DFT results

Task: estimate the r2SCAN+rVV10 result for an m-HfO2 (-111) slab in vacuum (P21/c, 2 cation layers) (H2O uptake: 4 per 44 Å² per face) (remark: not checked against measurements).
Answer: mean bond length of O bound to 3 cations (at the surface) 2.11 Å, mean Bader charge of O bound to 3 cations (at the surface) -1.31 e, mean bond length of O bound to 4 cations (at the surface) 2.17 Å, mean Bader charge of O bound to 4 cations (at the surface) -1.35 e, mean bond length of OH bound to 1 cation (at the surface) 2.15 Å and mean Bader charge of OH bound to 1 cation (at the surface) -0.69 e

Q: What does r2SCAN+rVV10 give for a slab model of the orthorhombic Pca21 Hf0.5Zr0.5O2 (011) surface (free-standing, 12 cation layers) (c-axis polarization, alternating hafnium and zirconium planes, uptake of 3 H2O per face, negative face gaining 1 H⁺ from the positive face, both per 37 Å² cell) (remark: not checked against measurements)?
A: The mean bond length of O bound to 3 cations (at the polarization's negative face) is 2.10 Å, the mean Bader charge of O bound to 3 cations (at the polarization's negative face) is -1.31 e, the mean bond length of OH bound to 1 cation (at the polarization's negative face) is 2.09 Å, the mean Bader charge of OH bound to 1 cation (at the polarization's negative face) is -0.68 e, the mean bond length of OH bound to 2 cations (at the polarization's negative face) is 2.21 Å and the mean Bader charge of OH bound to 2 cations (at the polarization's negative face) is -0.71 e.

Task: estimate the r2SCAN+rVV10 result for a free-standing (100) film of 6 cation layers cut from β (C2/m) Ga2O3 (indexed on a 12.2 × 3.0 × 5.8 Å cell, 2×1 cell, with 2 H2O taken up on each face per 35 Å² cell) (remark: not checked against measurements; sensitive to the arrangement of H).
Answer: mean bond length of O bound to 3 cations (at the face with the higher vacuum level) 1.91 Å, mean Bader charge of O bound to 3 cations (at the face with the higher vacuum level) -1.30 e, mean bond length of OH bound to 1 cation (at the face with the higher vacuum level) 1.93 Å, mean Bader charge of OH bound to 1 cation (at the face with the higher vacuum level) -0.68 e, mean bond length of OH bound to 2 cations (at the face with the higher vacuum level) 1.98 Å and mean Bader charge of OH bound to 2 cations (at the face with the higher vacuum level) -0.67 e

Task: estimate the r2SCAN+rVV10 result for a free-standing (-111) film of 3 cation layers cut from monoclinic (P21/c) ZrO2 (with 4 H2O taken up on each face per 44 Å² cell) (remark: not checked against measurements; some molecules are loosely bound and turn easily; sensitive to the arrangement of H).
Answer: mean bond length of O bound to 3 cations (at the face with the higher vacuum level) 2.13 Å, mean Bader charge of O bound to 3 cations (at the face with the higher vacuum level) -1.32 e, mean bond length of O bound to 4 cations (at the face with the higher vacuum level) 2.19 Å, mean Bader charge of O bound to 4 cations (at the face with the higher vacuum level) -1.35 e, mean bond length of OH bound to 1 cation (at the face with the higher vacuum level) 2.17 Å and mean Bader charge of OH bound to 1 cation (at the face with the higher vacuum level) -0.70 e

Task: estimate the r2SCAN+rVV10 result for a free-standing α-Al2O3(10-10) thin film (corundum, R-3c, 12 cation layers) (indexed with a = 4.8 Å, b = 4.8 Å, c = 13.0 Å, coverage of 3 NH3 per 62 Å² on each surface) (remark: not checked against measurements).
Answer: mean bond length of O bound to 3 cations (at the surface) 1.88 Å, mean Bader charge of O bound to 3 cations (at the surface) -1.64 e, mean bond length of OH bound to 2 cations (at the surface) 1.87 Å and mean Bader charge of OH bound to 2 cations (at the surface) -0.87 e

Q: What does r2SCAN+rVV10 give for a free-standing (101) film of 6 cation layers cut from rutile (P42/mnm) TiO2 (2×1 cell, with 5 HF taken up on each face per 50 Å² cell) (remark: not checked against measurements)?
A: The mean bond length of O bound to 3 cations (at the surface) is 1.95 Å, the mean Bader charge of O bound to 3 cations (at the surface) is -1.17 e, the mean bond length of OH bound to 2 cations (at the surface) is 1.99 Å, the mean Bader charge of OH bound to 2 cations (at the surface) is -0.58 e, the mean Bader charge of H2O bound to no cations (at the surface) is 0.06 e and the mean bond length of H2O bound to 1 cation (at the surface) is 2.05 Å.